When the band of the torsion of OH bonded to Si (one mode per cell) at the reacting site before the step O-Ru(C5H5)(CO)2* + H2O → O-Ru(OH)(CO)2* + CpH (earlier: RuCpEt(CO)2 binds at O-H and loses Et as C2H6) on SiO₂(101) (α-cristobalite, 4.9 single silanols/nm²) (simulation cell of 1.6 nm²) is calculated with rev-vdW-DF2 (remark: such values missed their lab check in r2SCAN+rVV10; less sure, as it couples to atoms that were held), the harmonic normal-mode frequency is 568 cm-1.